Within r2SCAN ΔSCF on r2SCAN+rVV10 geometries, a Ga atom (in a molecule with no bond to the surface; bonded to 3 C) of intact adsorbed GaEt3 on amorphous SiO2 with 4.1 OH groups/nm² (adsorbate coverage of 0.69 per nm²) (remark: not checked against measurements; one small patch, and a learned potential made the glass; the surface is metastable, as it has a lower form) is found to have a core-level Ga 2p3/2 binding-energy shift (relative to Ga bonded to 3 C in gaseous GaEt3) of -1.44 eV, an initial-state part of the Ga 2p3/2 shift (relative to Ga bonded to 3 C in gaseous GaEt3) of -0.72 eV and a final-state (screening) part of the Ga 2p3/2 shift (relative to Ga bonded to 3 C in gaseous GaEt3) of -0.72 eV.

Within HSE06 ΔSCF on r2SCAN+rVV10 geometries, a surface Ga atom (bonded to 4 O, and to Cl of the adsorbate; 2.0 Å below the adsorbate-free surface's top heavy atom) beside intact adsorbed AlCl3 on amorphous InGaZnO4 with 6.9 OH groups/nm² (adsorbate coverage of 0.86 per nm²) (remark: its lab check passed, but had no case like this; one small patch, and a learned potential made the glass; the surface is metastable, as it has a lower form; a bond of the surface opens) is found to have a ΔE_B(Ga 2p3/2) relative to the substrate line of 1.07 eV.

Within PBEsol ΔSCF on r2SCAN+rVV10 geometries, a Ga atom (bonded to 3 C, and to Ni and 2 Al of the surface) of intact adsorbed GaEt3 on clean (110)-oriented NiAl surface (adsorbate coverage of 1.08 per nm²) (remark: not checked against measurements; at best metastable, as a reacted form is lower) is found to have a core-level Ga 2p3/2 binding-energy shift (relative to Ga bonded to 3 C in gaseous GaEt3, after adding the adsorbate-free surface's work function) of -1.90 eV.

Within PBEsol ΔSCF on r2SCAN+rVV10 geometries, a Ga atom (bonded to 3 C, and to O of the surface) of intact adsorbed GaMe3 on bare α-Al2O3(0001) (coverage 0.73 per nm²) (remark: not checked against measurements; at best metastable, as a reacted form is lower) is found to have a Ga 2p3/2 binding energy shift relative to Ga bonded to 3 C in gas-phase trimethylgallium of -0.54 eV.

A surface Ga atom (bonded to 3 N; 0.3 Å below the surface's top heavy atom; one of 6 alike) of clean (10-10)-oriented GaN surface was studied in HSE06 ΔSCF on r2SCAN+rVV10 geometries (remark: its lab check passed, but had no case like this), where its ΔE_B(Ga 2p3/2) relative to the substrate line equals 0.76 eV.

Within PBEsol ΔSCF on r2SCAN+rVV10 geometries, a surface Ga atom (bonded to 4 O; 0.7 Å below the adsorbate-free surface's top heavy atom) beside reacted EtSH (split into C2H5S (on Ga) and H (on O)) on bare (010) β-Ga2O3 (adsorbate coverage of 0.73 per nm²) (remark: its lab check passed, but had no case like this; the surface is metastable, as it has a lower form; other products may be lower) is found to have a ΔE_B(Ga 2p3/2) relative to the substrate line of 0.94 eV.

A Ga atom (bonded to 3 C, and to 2 Ru and Al of the surface) of intact adsorbed GaMe3 on clean (110)-oriented RuAl surface (adsorbate coverage of 1.00 per nm²) was studied in PBEsol ΔSCF on r2SCAN+rVV10 geometries (remark: not checked against measurements; at best metastable, as a reacted form is lower), where its core-level Ga 2p3/2 binding-energy shift (relative to Ga bonded to 3 C in gaseous GaMe3, after adding the adsorbate-free surface's work function) equals -2.13 eV.

Within RPBE ΔSCF on r2SCAN+rVV10 geometries, a Ga atom (bonded to 3 C) of gaseous triethylgallium (GaEt3) (single molecule in vacuum) (remark: its lab check passed, but lacked some of these elements) is found to have a Ga 2p3/2 binding energy shift relative to Ga bonded to 3 C in gas-phase trimethylgallium of -0.40 eV.

A Ga atom (bonded to 3 C, and to N of the surface) of intact adsorbed GaMe3 on non-crystalline Si3N4 functionalized with NH2 at 4.3 groups/nm² and NH at 4.3 groups/nm² (adsorbate coverage of 0.86 per nm²) was studied in PBEsol ΔSCF on r2SCAN+rVV10 geometries (remark: not checked against measurements; one small patch, and a learned potential made the glass; the surface is metastable, as it has a lower form), where its Ga 2p3/2 binding energy shift relative to Ga bonded to 3 C in gas-phase trimethylgallium equals -2.95 eV.

A surface Ga atom (bonded to 3 Sb; 0.8 Å below the surface's top heavy atom; one of 6 alike) of clean (110)-oriented GaSb surface was studied in HSE06 ΔSCF on r2SCAN+rVV10 geometries (remark: the substrate's Ga line converged slowly; less sure, as electrons probably drifted into a level that the hole pulls down), where its ΔE_B(Ga 2p3/2) relative to the substrate line equals 0.33 eV.

Within PBEsol ΔSCF on r2SCAN+rVV10 geometries, a Ga atom (in C2H6Ga; bonded to 2 C, and to Si of the surface) of reacted GaMe3 (split into C2H6Ga (on Si) and CH3 (on Si)) on Si(100)-(2×1):F with F–Si–Si–F dimers (adsorbate coverage of 0.85 per nm²) (remark: not checked against measurements; other products may be lower) is found to have a Ga 2p3/2 binding energy shift relative to Ga bonded to 3 C in gas-phase trimethylgallium of -0.39 eV.